First-principles data

* isolated slab with 6 metal-atom layers built from bulk ferroelectric Pca21 ZrO2 in the (001) orientation, polar axis c, 1×2 cell, with 2 × (OH⁻ added on the positive face and H⁺ added on the negative face), doped with 2 Sm for Zr and 1 O vacancy per 53 Å² cell, dopants in the outermost cation layer at the polarization's negative face: LDA on r2SCAN+rVV10 geometries (remark: not checked against measurements) solution energy of samarium for host + bixbyite Sm2O3 → Sm-doped host + monoclinic ZrO2 -0.672 eV per Sm